Calculated properties

When SnCa<sub>2</sub>SrTe<sub>4</sub> (space group Cm) is calculated with r2SCAN meta-GGA, the formation energy is -1.52 eV per atom. We ran HSEsol on GaCdF<sub>5</sub> (space group C2/c) and found that its calculated band gap is 6.23 eV. When ZnPd3O6 (space group Cmmm) is calculated with r2SCAN meta-GGA, the density is 7.28 g/cm³, the energy above competing phases is -37 meV/atom and the cohesive energy is 3.85 eV/atom. When PdZnF<sub>6</sub> (space group R-3) is calculated with HSE06 hybrid DFT, the calculated least direct gap is 3.92 eV and the calculated band gap with spin-orbit coupling is 3.92 eV. We ran HSE06 hybrid DFT on Sn<sub>2</sub>Ca<sub>3</sub>O<sub>7</sub> (space group Amm2) and found that its calculated least direct gap is 4.00 eV and its calculated band gap with spin-orbit coupling is 3.99 eV. We ran r2SCAN meta-GGA on Ca2PtSi3 (space group Fmmm) and found that its mean energy of a set of vacancies is 2.01 eV. When MgLu<sub>2</sub>O<sub>4</sub> (space group Fd-3m) is calculated with r2SCAN meta-GGA, the bulk modulus is 136 GPa. We ran r2SCAN meta-GGA on Al<sub>4</sub>Co<sub>5</sub>Fe (space group P4/mmm) and found that its density is 6.69 g/cm³, its energy above competing phases is 16 meV/atom, its cohesive energy is 4.73 eV/atom and its states at Fermi level is 0.22 per eV per atom.